Calculated properties

| Compound | Symmetry | Functional | Result |
|---|---|---|---|
| ScCo4Sn4Ge2 | I-42m | r²SCAN | Sc 3d electron count per atom (filled states) 1.8; band center ε_3d − E_F of occupied Sc states -2.40 eV; Co 3d electron count per atom (filled states) 8.1; band center ε_3d − E_F of occupied Co states -2.00 eV; Sn 5s electron count per atom (filled states) 1.4; band center ε_5s − E_F of occupied Sn states -7.93 eV |
| trigonal Ba3AgRu2O9 | P-3m1 | r²SCAN | Ag 4d electron count per atom (filled states) 9.6; band center ε_4d − E_F of occupied Ag states -2.51 eV; Ba 5p electron count per atom (filled states) 5.9; band center ε_5p − E_F of occupied Ba states -11.26 eV; Ru 4d electron count per atom (filled states) 5.6; band center ε_4d − E_F of occupied Ru states -4.35 eV |
| C6H12N10O3 | P-1 | r²SCAN+rVV10 | N 2p electron count per atom (filled states) 3.7; nitrogen 2p band centre (filled states only, valence band top at zero) -4.85 eV |
| tetragonal AgNi2VSe4 | P-42m | r²SCAN | Se 4p electron count per atom (filled states) 4.5; band center ε_4p − E_F of occupied Se states -3.89 eV |
| rhombohedral BaRu(BO3)2 | R-3c | r²SCAN | O 2p electron count per atom (filled states) 4.9; oxygen 2p band centre (filled states only, valence band top at zero) -4.75 eV |
| Sm3FeGaS7 | P63 | r²SCAN | Sm 5d electron count per atom (filled states) 1.8; Fe 3d electron count per atom (filled states) 6.4; iron 3d band centre (filled states only, valence band top at zero) -3.24 eV; Ga 4s electron count per atom (filled states) 0.9; gallium 4s band centre (filled states only, valence band top at zero) -8.64 eV; Ga 4p electron count per atom (filled states) 1.7 |
| cubic HfRhPdAl | F-43m | r²SCAN | Hf 5d electron count per atom (filled states) 2.8; band center ε_5d − E_F of occupied Hf states -3.41 eV; Rh 4d electron count per atom (filled states) 8.4; band center ε_4d − E_F of occupied Rh states -3.07 eV; Pd 4d electron count per atom (filled states) 9.2; band center ε_4d − E_F of occupied Pd states -4.20 eV |
| AgAl4 | I4/m | r²SCAN | Ag 4d electron count per atom (filled states) 9.7; band center ε_4d − E_F of occupied Ag states -6.06 eV; Al 3p electron count per atom (filled states) 2.2; band center ε_3p − E_F of occupied Al states -4.47 eV |
| SrP2TeO8 | P21/c | r²SCAN | P 3p electron count per atom (filled states) 1.1; phosphorus 3p band centre (filled states only, valence band top at zero) -4.96 eV; Te 5s electron count per atom (filled states) 1.6; tellurium 5s band centre (filled states only, valence band top at zero) -8.39 eV; Te 5p electron count per atom (filled states) 1.8; tellurium 5p band centre (filled states only, valence band top at zero) -5.48 eV |
| monoclinic InAlF4 | C2/c | r²SCAN | In 5s electron count per atom (filled states) 1.7; indium 5s band centre (filled states only, valence band top at zero) -1.91 eV; In 5p electron count per atom (filled states) 0.6; indium 5p band centre (filled states only, valence band top at zero) -4.33 eV; Al 3p electron count per atom (filled states) 0.5; aluminum 3p band centre (filled states only, valence band top at zero) -6.86 eV |
| Cu6AuSi2 | C2/m | r²SCAN | Cu 3d electron count per atom (filled states) 9.7; band center ε_3d − E_F of occupied Cu states -3.39 eV; Au 5d electron count per atom (filled states) 9.7; band center ε_5d − E_F of occupied Au states -5.17 eV; Si 3p electron count per atom (filled states) 3.5; band center ε_3p − E_F of occupied Si states -4.27 eV |
| rhombohedral NaNpI6 | R-3 | r²SCAN+U | Np 6d electron count per atom (filled states) 2.4; Np 5f electron count per atom (filled states) 3.9; neptunium 5f band centre (filled states only, valence band top at zero) -1.31 eV; I 5p electron count per atom (filled states) 5.2; iodine 5p band centre (filled states only, valence band top at zero) -1.19 eV |
| monoclinic Li4ZnTeO6 | C2 | r²SCAN | Zn 3d electron count per atom (filled states) 9.9; zinc 3d band centre (filled states only, valence band top at zero) -4.14 eV; Te 5s electron count per atom (filled states) 0.7; tellurium 5s band centre (filled states only, valence band top at zero) -9.18 eV; Te 5p electron count per atom (filled states) 1.3; tellurium 5p band centre (filled states only, valence band top at zero) -5.36 eV |
| triclinic C28H20Cl8N4O10 | P-1 | r²SCAN+rVV10 | N 2p electron count per atom (filled states) 1.8; nitrogen 2p band centre (filled states only, valence band top at zero) -8.31 eV; Cl 3p electron count per atom (filled states) 5.0; chlorine 3p band centre (filled states only, valence band top at zero) -3.60 eV |
| rhombohedral Y2Ni6SiB | R-3m | r²SCAN | Y 4d electron count per atom (filled states) 2.1; band center ε_4d − E_F of occupied Y states -2.73 eV; Ni 3d electron count per atom (filled states) 8.9; band center ε_3d − E_F of occupied Ni states -2.21 eV; Si 3p electron count per atom (filled states) 3.2; band center ε_3p − E_F of occupied Si states -3.95 eV |
| monoclinic KCe2NbO6 | C2/m | r²SCAN+U | K 3p electron count per atom (filled states) 5.9; potassium 3p band centre (filled states only, valence band top at zero) -14.85 eV; Ce 5d electron count per atom (filled states) 1.1; cerium 5d band centre (filled states only, valence band top at zero) -5.05 eV; Ce 4f electron count per atom (filled states) 1.2; cerium 4f band centre (filled states only, valence band top at zero) -0.51 eV |
| orthorhombic CaLaCo2Ge4 | Amm2 | r²SCAN | Ge 4s electron count per atom (filled states) 1.4; band center ε_4s − E_F of occupied Ge states -8.74 eV; Ge 4p electron count per atom (filled states) 3.0; band center ε_4p − E_F of occupied Ge states -3.01 eV |
| monoclinic V3O7(OH) | P2_1/m | r²SCAN+rVV10 | V 3d electron count per atom (filled states) 2.9; vanadium 3d band centre (filled states only, valence band top at zero) -3.15 eV; O 2p electron count per atom (filled states) 4.7; oxygen 2p band centre (filled states only, valence band top at zero) -2.39 eV; H 1s electron count per atom (filled states) 0.3; hydrogen 1s band centre (filled states only, valence band top at zero) -6.33 eV |
| La2AgAlSe5 | Cmc21 | r²SCAN+rVV10 | Ag 4d electron count per atom (filled states) 9.9; silver 4d band centre (filled states only, valence band top at zero) -3.11 eV; La 5d electron count per atom (filled states) 1.8; La 4f electron count per atom (filled states) 0.2; lanthanum 4f band centre (filled states only, valence band top at zero) -1.44 eV; Al 3p electron count per atom (filled states) 1.7 |
| C3H11IN2 | P21/c | r²SCAN+rVV10 | I 5p electron count per atom (filled states) 5.7; iodine 5p band centre (filled states only, valence band top at zero) -0.39 eV |
| orthorhombic NiAl (nickel monoaluminide) | Pmmn | r²SCAN | Ni 3d electron count per atom (filled states) 9.0; band center ε_3d − E_F of occupied Ni states -2.33 eV; Al 3p electron count per atom (filled states) 2.4; band center ε_3p − E_F of occupied Al states -4.51 eV |
| MnPd6Au3 | Pbam | r²SCAN | Mn 3d electron count per atom (filled states) 5.4; band center ε_3d − E_F of occupied Mn states -3.23 eV; Pd 4d electron count per atom (filled states) 9.4; band center ε_4d − E_F of occupied Pd states -2.22 eV; Au 5d electron count per atom (filled states) 9.7; band center ε_5d − E_F of occupied Au states -4.17 eV |
| orthorhombic AgZnGa2 | Pmna | r²SCAN | Ag 4d electron count per atom (filled states) 9.8; band center ε_4d − E_F of occupied Ag states -5.50 eV; Zn 3d electron count per atom (filled states) 10; band center ε_3d − E_F of occupied Zn states -7.84 eV; Ga 4s electron count per atom (filled states) 1.3; band center ε_4s − E_F of occupied Ga states -6.17 eV |
| monoclinic FeNbO4 (ferric niobate) | C2/m | r²SCAN+U | Fe 3d electron count per atom (filled states) 5.6; iron 3d band centre (filled states only, valence band top at zero) -5.49 eV; Nb 4d electron count per atom (filled states) 2.5; niobium 4d band centre (filled states only, valence band top at zero) -3.73 eV; O 2p electron count per atom (filled states) 5.0; oxygen 2p band centre (filled states only, valence band top at zero) -2.55 eV |